{"formula": "PtHf3S3Se5", "sg": "P3m1, No. 156", "case": "(0001)-plane biaxial strain: +1%", "xc": "HISS+SOC", "theoretical direct band gap [eV]": 1.864}
{"formula": "ZrTa3C4", "sg": "Cmmm", "xc": "BLYP", "DOS near E_F (about ±0.2 eV) [states/eV per atom]": 0.320}
{"formula": "LiLuNiSn", "sg": "F-43m", "xc": "LDA", "remark": "doubtful", "mean electronic dielectric constant ε_∞": 21.86, "static refractive index n(0) averaged over directions": 4.675}
{"formula": "Mg3CdO4", "sg": "P-4m2, No. 115", "xc": "optB88-vdW", "remark": "without LO-TO splitting", "ω_max(Γ) [cm⁻¹]": 605}